Calculated properties

When the reaction Ge2H6 → GeH3* + GeH3* on amorphous HfO2 surface with an OH density of 6.7 nm⁻² (1.19 nm² surface unit cell, gas-phase pressure of 10 Pa) is calculated with transition-state theory on HSE06-D3(BJ)//r2SCAN+rVV10 (remark: r2SCAN+rVV10 missed its lab check on sticking probabilities; a lower path may exist; one patch of a glass that a learned potential made; with estimated vibrations), the log10 of the rate constant of the reaction from the adsorbed state in s⁻¹ (250 °C) is 1.0.